orthorhombic LiSr₄CuNi₂N₄ (Fmmm, orthorhombic), (100) face, nonmagnetic calculation; r²SCAN; electron work function: 2.2 eV
cubic AsTe₃ (Ia-3d, cubic), (211) face; r2SCAN+rVV10; electron work function: 4.7 eV
tetragonal NbCo₂ (I4/mmm, tetragonal), (103) face; r2SCAN+D3; electron work function: 4.4 eV
orthorhombic MnCoB (Pnma, orthorhombic), (201) face; r²SCAN; electron work function: 4.1 eV
cubic Mo₃Mn (Fm-3m, cubic), (211) face; r²SCAN; electron work function: 4.1 eV
tetragonal Ta₄CrSi₃ (I4/mcm, tetragonal), (103) face; r²SCAN; electron work function: 4.2 eV
tetragonal FeAl (P4/mmm, tetragonal), (101) face; r²SCAN; electron work function: 4.7 eV
Mn2CoGa (P42/mnm), (211) surface; r²SCAN; electron work function: 4.4 eV